Simulation summary

| formula | space group | system | theory | result |
|---|---|---|---|---|
| BeCdGe2P4 | I-4 | Mn on Ge's site, site 2d at 0 0.5 0.75 | HSE06 | acceptor ionization energy (0/1−) 0.77 eV; Ec − ε(0/1−) 0.95 eV; ε(1−/2−) − Ev 1.28 eV; Ec − ε(1−/2−) 0.44 eV |
| BaBi2F8 (100) | No. 12 | terminated by 2 F over F, from the bulk band edges | HSE06 | ionization energy 8.14 eV |